First-principles data

[GGA-PBEsol] Zr5MoN (Fd-3m): ρ_calc = 7.47 g/cm^3, energy above the convex hull of competing phases = 122 meV per atom, electronic DOS g(E_F) = 1.06 per eV per atom
[r²SCAN] triclinic LaNaO6SrZn3 (P1): ρ_calc = 5.14 g/cm^3, energy above the convex hull of competing phases = 52 meV per atom, atomization energy per atom = 4.59 eV atom⁻¹